| crystal | functional | remark | Eth (thermochemical, 0 K) [eV] |
|---|---|---|---|
| dissociative ionization of gas-phase VI₂ by electron impact to give VI⁺ + I + 2e⁻ | B2GP-PLYP-D3(BJ)//ωB97X-D3(BJ) | not checked against measurements; includes a large, rough spin-orbit shift | 10.54 |